DFT results

At the WC level, ZnY$_{5}$ in #123 shows a D(E) averaged from about 0.4 eV below to about 0.4 eV above E$_{F}$ of 1.432 states/eV per atom.

According to DFT (LDA), NiO in Fm-3m (remark: not the ground state) has a D(E) averaged from about 0.4 eV below to about 0.4 eV above E$_{F}$ of 0.943 states/eV per atom and a maximum site-projected spin moment of 0.000 Bohr magnetons. When it is measured, the ordered moment is 1.8 μB (for Ni, neutron diffraction).

At the DFT-PBEsol level, CuYO$_{3}$ in #167 shows a D(E) averaged from about 0.4 eV below to about 0.4 eV above E$_{F}$ of 0.273 states/eV per atom and a highest Γ-point phonon frequency of the simulation cell of 622.5 1/cm.

According to HISS, D022 tantalum trialuminide has a D(E) averaged from about 0.4 eV below to about 0.4 eV above E$_{F}$ of 0.110 states/eV per atom and a highest Γ-point phonon frequency of the simulation cell of 373.8 1/cm.

At the DFT-PBEsol level, Ag$_{3}$Ni in #12 shows a D(E) averaged from about 0.4 eV below to about 0.4 eV above E$_{F}$ of 0.696 states/eV per atom, a highest Γ-point phonon frequency of the simulation cell of 237.6 1/cm and a maximum site-projected spin moment of 0.227 Bohr magnetons.

According to DFT-PBEsol, GaCdSc$_{2}$ in #71 has a D(E) averaged from about 0.4 eV below to about 0.4 eV above E$_{F}$ of 0.713 states/eV per atom.

According to DFT-r2SCAN, CaLa$_{2}$CSn in #123 has a D(E) averaged from about 0.4 eV below to about 0.4 eV above E$_{F}$ of 0.274 states/eV per atom.

At the r2SCAN-L level, Ir$_{2}$LuB$_{2}$N in #139 shows a D(E) averaged from about 0.4 eV below to about 0.4 eV above E$_{F}$ of 0.190 states/eV per atom.

At the vdW-DF3-opt2 level, Al$_{8}$CuTi$_{2}$ in #123 shows a D(E) averaged from about 0.4 eV below to about 0.4 eV above E$_{F}$ of 0.501 states/eV per atom.

At the r2SCAN+D3(BJ) level, Ga$_{2}$Mg$_{6}$N in #225 shows a D(E) averaged from about 0.4 eV below to about 0.4 eV above E$_{F}$ of 0.368 states/eV per atom.

At the r2SCAN+rVV10 level, InRh$_{2}$Mg in #166 shows a D(E) averaged from about 0.4 eV below to about 0.4 eV above E$_{F}$ of 0.337 states/eV per atom.

At the DFT (LDA) level, Ni$_{2}$MgP$_{2}$ in #69 shows a D(E) averaged from about 0.4 eV below to about 0.4 eV above E$_{F}$ of 0.406 states/eV per atom.

At the DFT-HSE06 level, In$_{2}$CuSc$_{3}$ in #123 shows a D(E) averaged from about 0.4 eV below to about 0.4 eV above E$_{F}$ of 0.464 states/eV per atom, a spin polarization near the Fermi level of 9.85 % and a maximum site-projected spin moment of 0.326 Bohr magnetons.

At the optB88-vdW level, GaZr$_{2}$C in #12 shows a D(E) averaged from about 0.4 eV below to about 0.4 eV above E$_{F}$ of 0.403 states/eV per atom.

According to DFT (LDA), L12 Ni$_{3}$Cr has a D(E) averaged from about 0.4 eV below to about 0.4 eV above E$_{F}$ of 1.262 states/eV per atom, a spin polarization near the Fermi level of 64.47 % and a maximum site-projected spin moment of 1.894 Bohr magnetons.

At the DFT-PBEsol level, Pd$_{2}$NiNb$_{3}$Ti$_{6}$ in #65 (sheared by +2.25% between the [100] and [001] axes) shows a D(E) averaged from about 0.4 eV below to about 0.4 eV above E$_{F}$ of 1.014 states/eV per atom, an E$_{strain}$ of 1.556 meV per atom and a shear stress component of 1.445 GPa.